DFT results

r2SCAN+rVV10 predicts that Ce(CO3)(OH)2 in P2_1, No. 4 has a G-modulus of 37 GPa and an elastic modulus (E) of 95 GPa. DFT-r2SCAN predicts that O4 Pr2 Si1 Te1 in Pbcm, No. 57 has a G-modulus of 54 GPa and an elastic modulus (E) of 141 GPa. r2SCAN+D4 gives O23 Se3 U3 V2 in C2, No. 5 a G-modulus of 16 GPa and an elastic modulus (E) of 39 GPa. DFT-r2SCAN gives Ag3 Po2 in Pmma, No. 51 a G-modulus of 10 GPa and an elastic modulus (E) of 28 GPa. r2SCAN+rVV10 predicts that Al1 Si1 Te3 in P-31m, No. 162 has a G-modulus of 18 GPa and an elastic modulus (E) of 45 GPa. DFT-r2SCAN predicts that AgZn2AlO4 in I-42m has a G-modulus of 33 GPa and an elastic modulus (E) of 92 GPa. DFT-r2SCAN gives C2 Sc3 Ti1 in P-3m1, No. 164 a G-modulus of 55 GPa and an elastic modulus (E) of 138 GPa. r2SCAN+rVV10 gives In1 Sb1 Sn2 in R3m, No. 160 a G-modulus of 24 GPa and an elastic modulus (E) of 61 GPa. r2SCAN+rVV10 predicts that C16 Ca4 Hg2 K1 Tl1 in C2/m, No. 12 has a G-modulus of 58 GPa and an elastic modulus (E) of 143 GPa. DFT-r2SCAN gives Ba1 Cu2 O4 in P4/mnc, No. 128 a G-modulus of 26 GPa and an elastic modulus (E) of 68 GPa. DFT-r2SCAN gives Ga1 Ge1 Mo1 in P3_212, No. 153 a G-modulus of 120 GPa and an elastic modulus (E) of 293 GPa. DFT-PBEsol gives BiPd2RhTe2 in Pnma a G-modulus of 29 GPa and an elastic modulus (E) of 80 GPa. r2SCAN+rVV10 predicts that Al1 Ga1 In2 N4 in R3m, No. 160 has a G-modulus of 73 GPa and an elastic modulus (E) of 191 GPa. r2SCAN+U predicts that Cu2 O4 Sr1 in I4_1/a, No. 88 has a G-modulus of 46 GPa and an elastic modulus (E) of 123 GPa. r2SCAN+rVV10 gives Mg5Cd3Hf4O16 in C2 a G-modulus of 56 GPa and an elastic modulus (E) of 149 GPa. DFT-r2SCAN gives BaB4N5H in P21/c a G-modulus of 27 GPa and an elastic modulus (E) of 69 GPa. DFT-r2SCAN predicts that C1 N1 Sc1 Ti1 in P4/nmm, No. 129 has a G-modulus of 181 GPa and an elastic modulus (E) of 431 GPa. DFT-r2SCAN gives Al6 Pd2 Pt1 in I4/mcm, No. 140 a G-modulus of 26 GPa and an elastic modulus (E) of 73 GPa. DFT-r2SCAN gives P3 Pd4 Zr3 in Pnma, No. 62 a G-modulus of 75 GPa and an elastic modulus (E) of 198 GPa. r2SCAN+U gives O12 Pd3 Ta2 Ti2 in C2/m, No. 12 a G-modulus of 101 GPa and an elastic modulus (E) of 266 GPa. DFT-r2SCAN predicts that Cu3Zr2N2S3 in R3m has a G-modulus of 40 GPa and an elastic modulus (E) of 108 GPa. r2SCAN+rVV10 predicts that BeAl2SiN4 in I-42m has a G-modulus of 149 GPa and an elastic modulus (E) of 365 GPa. r2SCAN+U gives VSi2O6 in P-1 a G-modulus of 75 GPa and an elastic modulus (E) of 187 GPa. DFT-r2SCAN predicts that Fe1 Mn2 O5 in Cmcm, No. 63 has a G-modulus of 64 GPa and an elastic modulus (E) of 172 GPa.